DFT results

crystal  symmetry  system  theory  result
AlTaO$_{4}$  Cmmm, No. 65  sheared by +3.6% between the [100] and [001] axes  PBE  strain energy per atom 4.494 meV per atom; shearing stress 3.764 GPa
ordered K$_{0.4}$Na$_{0.6}$I  I4/mmm, No. 139  -  HSE06  theoretical bandgap energy 4.68 eV